Formula & Case & Method & Remark & log10 of the reverse rate per second at 125 °C & log10 of the reverse rate per second at 400 °C \\
\hline
C dangling bond with three Si back bonds near the interface of SiO2 on 4H-SiC{0001} polar faces & 0.8 Å into the 4H-SiC from interface 2, the C face, (000-1), of 4H-SiC against SiO2, total charge +1, reaction: C-F → bare C + F in a nearby bond & HSE06 + transition-state theory with a kT/h prefactor & one path at one site in one model; a doubtful saddle; an unconfirmed saddle; not checked against measurements & 6.0 & 9.0 \\